Calculated properties

[r2SCAN+rVV10] Rb2CdThS4 (space group P2/m, monoclinic): computed smallest same-k valence-to-conduction gap with SOC = 2.61 eV
[r2SCAN+rVV10] Cu2CdI4 (space group P-42m): computed smallest same-k valence-to-conduction gap with SOC = 1.39 eV
[r2SCAN+rVV10] Cs3Pb2I7 (space group I4/mmm, tetragonal): computed smallest same-k valence-to-conduction gap with SOC = 1.04 eV
[r2SCAN+rVV10] C32H36N8O2Tl2 (space group P-1, triclinic): computed smallest same-k valence-to-conduction gap with SOC = 4.58 eV
[r2SCAN+rVV10] Ba3CaBi6Se13 (space group P21/m): computed smallest same-k valence-to-conduction gap with SOC = 0.37 eV
[r2SCAN+rVV10] Rb2Ce2Te5 (space group Cmce, orthorhombic): computed smallest same-k valence-to-conduction gap with SOC = 0.12 eV
[r2SCAN+rVV10] Rb3ScSb2Te6 (space group C2/m, monoclinic): computed smallest same-k valence-to-conduction gap with SOC = 1.48 eV
[r2SCAN+rVV10] K2AuInCl6 (space group P1, triclinic): computed smallest same-k valence-to-conduction gap with SOC = 3.23 eV
[r²SCAN] SrBiO(BO3) (space group C2/m, monoclinic): computed smallest same-k valence-to-conduction gap with SOC = 3.56 eV
[r2SCAN+rVV10] NaTl2YBr6 (space group P21/c, monoclinic): computed smallest same-k valence-to-conduction gap with SOC = 3.82 eV
[r2SCAN+rVV10] Li3Tl2I5 (space group C2/m, monoclinic): computed smallest same-k valence-to-conduction gap with SOC = 2.93 eV
[r2SCAN+rVV10] C18H22I2N2O7 (space group C2): computed smallest same-k valence-to-conduction gap with SOC = 3.91 eV
[r²SCAN] Rb2ThO3 (space group C2/m, monoclinic): computed smallest same-k valence-to-conduction gap with SOC = 3.87 eV
[r2SCAN+rVV10] NbSeI3 (space group C2/c): computed smallest same-k valence-to-conduction gap with SOC = 0.87 eV
[r2SCAN+rVV10] beryllium perrhenate (space group P-3m1, trigonal): computed smallest same-k valence-to-conduction gap with SOC = 4.16 eV
[r2SCAN+rVV10] Cs2PbSn2S4 (space group C2/m, monoclinic): computed smallest same-k valence-to-conduction gap with SOC = 1.02 eV